First-principles data

[DD-r2SCANH] Al5Ga2P7 in Imm2, orthorhombic: calculated widest band gap in the vicinity of the Fermi level = 2.453 eV, calculated HOMO-LUMO energy gap ΔE_HL = 2.453 eV
[HSE06 hybrid DFT] In4P3Sb in Pmm2, Se substituting for P (site 1 of 2), 1 in 12: calculated widest band gap in the vicinity of the Fermi level = 0.385 eV, calculated HOMO-LUMO energy gap ΔE_HL = 0.000 eV